Calculated properties

r²SCAN predicts that a (110)-oriented ZnCoMn2 surface (F-43m, cubic) (8.0 Å thin film) has an average DOS within approximately ±0.2 eV of the Fermi level of 0.635 states/eV per atom, a spin polarisation in the vicinity of the Fermi level of -33.75 % and a max. atomic spin moment m_s of 3.888 μ_B.
PBEsol+DMFT gives a (100)-oriented Fe2YGeP surface (I4mm, tetragonal) (5.8 Å thin film) a largest lasting magnetic moment of any d shell in the paramagnetic regime of 1.276 μ_B, a largest instantaneous d-electron local moment of 2.032 μ_B and a quasiparticle mass renormalization of 2.108.
TPSS gives a substitutional Au impurity at the Ti site in Pd2Ti (I4/mmm, tetragonal) (doped with 20% gold) an average DOS within approximately ±0.4 eV of the Fermi level of 0.636 states/eV per atom.
r²SCAN predicts that a (10-10)-oriented SnPtMg surface (P-62m, hexagonal) (4.3 Å thin film) has a surface energy γ of 1.05 J m⁻².